Calculated properties

Task: estimate the PBEsol result for Ga6 Mn1 Zn6 (space group C2/m) (remark: doubtful: the cell and its end members may not have kept one structure).
Answer: MnGa12–MnZn12 mixing energy (Im-3 endmembers as reference) -3.047 meV per atom